H interstitial in 4:1:1 (In:Ga:Zn) amorphous In-Ga-Zn oxide, Fermi level at the conduction band minimum, against ½H2
functional: r2SCAN meta-GGA
remark: a learned potential made the glass; the activation energy is too high, to judge by measurements
spread (σ) between samples of the lowest formation energy plus long-range migration barrier, charge +1: 0.09 eV